DFT results

MACE-MPA-0 (machine-learned potential) gives UPd4Sn [F-43m] a Hill-averaged shear modulus G$_H$ of 32.61 GPa, a Hill-averaged Young's modulus of 90.49 GPa, an elastic constant C$_{11}$ of 167.0 GPa, an elastic constant C$_{12}$ of 117.7 GPa, an elastic constant C$_{44}$ of 39.31 GPa and a Poisson's ratio (Voigt–Reuss–Hill average) of 0.388.